Computed values

[PBEsol] (1 0 0) AcClO surface [P4/nmm], 10.5 Å thin film: CBM depth below vacuum = 1.39 eV
[PET-OMAD-S (machine-learned potential)] Be2CdSe3 [Cc]: ΔHf = -0.69 eV atom⁻¹
[rVV10] STeY2 [P6_3/mmc], N_S, site fraction 1/8: average DOS within approximately ±0.4 eV of the Fermi level = 0.323 states/eV per atom
[PBEsol] (0 1 0) BrF3K2Pd surface [Amm2], 9.9 Å thin film: surface energy σ = 0.33 J/m^2